Rb2AgBiF6 (space group P21/c)
functional: r²SCAN
average net Bader charge per Rb atom: 0.91 e
average net Bader charge per Ag atom: 0.79 e
average net Bader charge per Bi atom: 2.19 e
average net Bader charge per F atom: -0.80 e

ScCuGa (space group P6$_{3}$/mmc, no. 194)
functional: r²SCAN
average net Bader charge per Sc atom: 1.56 e
average net Bader charge per Cu atom: -0.84 e
average net Bader charge per Ga atom: -0.72 e

LaYPd$_{5}$Ge$_{2}$ (space group P4/mmm, no. 123)
functional: r²SCAN
average net Bader charge per La atom: 1.49 e
average net Bader charge per Y atom: 1.83 e
average net Bader charge per Pd atom: -0.59 e
average net Bader charge per Ge atom: -0.18 e

Ca$_{2}$MgPd$_{2}$ (space group C2/c, no. 15)
functional: r²SCAN
average net Bader charge per Ca atom: 1.33 e
average net Bader charge per Mg atom: 1.15 e
average net Bader charge per Pd atom: -1.91 e

YbAlPO (space group Pmc21)
functional: r²SCAN
average net Bader charge per Yb atom: 1.53 e
average net Bader charge per Al atom: 2.37 e
average net Bader charge per P atom: -2.18 e
average net Bader charge per O atom: -1.72 e

Y$_{4}$Ni$_{3}$Si (space group Pmm2, no. 25)
functional: r²SCAN
average net Bader charge per Y atom: 1.53 e
average net Bader charge per Ni atom: -1.50 e
average net Bader charge per Si atom: -1.63 e

C$_{10}$H$_{16}$N$_{2}$S$_{4}$ (space group P$\bar{1}$, no. 2)
functional: r2SCAN+rVV10
average net Bader charge per C atom: 0.16 e
average net Bader charge per H atom: 0.04 e
average net Bader charge per N atom: -1.25 e
average net Bader charge per S atom: 0.08 e

NiSn4 (space group Fddd)
functional: r²SCAN
average net Bader charge per Ni atom: -0.42 e
average net Bader charge per Sn atom: 0.10 e

ZnPd(NH3)4(C2O4)2·4H2O (space group I222)
functional: r2SCAN+rVV10
average net Bader charge per N atom: -1.12 e
average net Bader charge per H atom: 0.53 e
average net Bader charge per Zn atom: 1.44 e
average net Bader charge per Pd atom: 0.75 e
average net Bader charge per C atom: 1.74 e
average net Bader charge per O atom: -1.28 e

ReO3-type ScF$_{3}$
functional: r²SCAN
average net Bader charge per Sc atom: 2.29 e
average net Bader charge per F atom: -0.76 e

La$_{2}$Pd$_{5}$Cu$_{2}$Ag (space group P4/mbm, no. 127)
functional: r²SCAN
average net Bader charge per La atom: 1.54 e
average net Bader charge per Pd atom: -0.55 e
average net Bader charge per Cu atom: -0.10 e
average net Bader charge per Ag atom: -0.13 e

Ca$_{8}$As$_{5}$Br (space group I$\bar{4}$, no. 82)
functional: r2SCAN+rVV10
average net Bader charge per Ca atom: 1.40 e
average net Bader charge per As atom: -2.05 e
average net Bader charge per Br atom: -0.93 e

ZrPt$_{9}$Zn$_{2}$ (space group P4/mmm, no. 123)
functional: r²SCAN
average net Bader charge per Zr atom: 1.95 e
average net Bader charge per Pt atom: -0.39 e
average net Bader charge per Zn atom: 0.78 e

Sr$_{3}$Au$_{4}$Al$_{7}$ (space group C2/m, no. 12)
functional: r²SCAN
average net Bader charge per Sr atom: 1.34 e
average net Bader charge per Au atom: -2.50 e
average net Bader charge per Al atom: 0.85 e

BiInIrO$_{6}$ (space group P$\bar{3}$1c, no. 163)
functional: r²SCAN
average net Bader charge per Bi atom: 2.11 e
average net Bader charge per In atom: 1.98 e
average net Bader charge per Ir atom: 2.25 e
average net Bader charge per O atom: -1.06 e

CuSbSe$_{3}$ (space group Cmc2$_{1}$, no. 36)
functional: r2SCAN+rVV10
average net Bader charge per Cu atom: 0.48 e
average net Bader charge per Sb atom: 1.10 e
average net Bader charge per Se atom: -0.53 e